Calculated properties

Formula; Case; Method; Remark; Segregation energy at the most stable site, relative to an interstitial site in bulk Al3Sc (negative = favourable) [eV]
O_i at the Al3Sc(111)/Ti(0001) CSL interface; one solute atom per 0.87 nm², matched at 1:4 surface cells, rotated by 0°, Ti strained by -1.6% and -1.6%; r2SCAN; "not checked against measurements; an idealized interface, with no sites tried inside the Ti"; -1.56